Calculations on an O vacancy near the interface of SiO2 on Si0.5Ge0.5(001) strained to Si (4.5 Å into the amorphous SiO2 from interface 2, at a site bonded to 2 Si) with r²SCAN (remark: one site in one model; shallow levels aren't counted) yield an equilibrium defect charge state across the full band gap of Si0.5Ge0.5 of 0.00 e.